Computed values

| Compound | Case | Theory | Remark | Enthalpy at 298 K relative to the separated reactants [kJ/mol] |
|---|---|---|---|---|
| the reactant complex of the gas-phase ligand exchange Ni(acac)2 + SiH2I2 → Ni(acac)I + SiH2IOC(CH3)(CHC(CH3)(O)) | triplet; acac: acetylacetonate | ωB97M-V//ωB97X-D3(BJ) (ωB97X-V for some structures) | not checked against measurements; a ground state's spin is unsure | -37.2 |
| reactant complex of the gas-phase protolysis MoHCp(CO)3 + HCOOH → Mo(HCOO)Cp(CO)3 + H2 | singlet | r2SCAN-D4//ωB97X-D3(BJ) | not checked against measurements | -19.4 |
| an intermediate of the gas-phase oxidative addition W(CO)5 + PH3 → WH(PH2)(CO)5 | singlet, with both the old and the new bonds | ωB97M-V//ωB97X-D3(BJ) | not checked against measurements | -74.3 |
| reactant complex of the gas-phase oxidative addition IrCp + HCl → IrHCpCl | triplet | r2SCAN-D4//ωB97X-D3(BJ) | not checked against measurements; strong spin-orbit coupling is left out | -94.3 |
| reactant-complex minimum on the gas-phase potential energy surface for MoCl5 + SiH3OH → Mo(OSiH3)Cl4 + HCl | doublet; second reactant: a molecular model of a lone silanol, in its smallest model; surface modeled: silica | ωB97M-V//ωB97X-D3(BJ) | not checked against measurements | -58.1 |
| intermediate of the gas-phase ligand exchange Ru(C2H5)Cp(CO)2 + Al(CH3)3 → Ru(C2H5)(CH3)(CO)2 + Al(CH3)2Cp | singlet, with both the old and the new bonds | PW6B95-D3(BJ)//ωB97X-D3(BJ) | not checked against measurements | 43.2 |
| pre-reactive complex in the gas-phase reaction of RhF6 with CH3CH(CH3)OH forming Rh(CH3CH(CH3)O)F5 and HF | quartet | ωB97M-V//ωB97X-D3(BJ) | not checked against measurements | -163.8 |
| reactant complex of the gas-phase abstraction Ni(EtCp)2 + F → Ni(cyclo[C(CHCH3)CHCHCHCH])(EtCp) + HF | doublet | PBE0-D3(BJ)//ωB97X-D3(BJ) | not checked against measurements | -210.0 |
| intermediate of the gas-phase ligand exchange NiCp(NO) + AlH3 → NiH(NO) + AlH2Cp | singlet, with both the old and the new bonds | r2SCAN-D4//ωB97X-D3(BJ) | not checked against measurements; spin-contaminated | -40.1 |
| the reactant complex of the gas-phase abstraction Al(C2H5)3 + Cl → Al(C2H4)(C2H5)2 + HCl | doublet | PW6B95-D3(BJ)//ωB97X-D3(BJ) | not checked against measurements | -248.3 |
| reactant complex of the gas-phase ligand exchange AlH(CH3CH(CH3)O)(CH3) + BH3 → AlH2(CH3CH(CH3)O) + BH2CH3 | singlet | r2SCAN-D4//ωB97X-D3(BJ) | not checked against measurements | -181.0 |
| product-side complex in the gas-phase protolytic ligand exchange GaF3 + HBr → GaBrF2 + HF | singlet | r2SCAN-D4//ωB97X-D3(BJ) | not checked against measurements | -98.0 |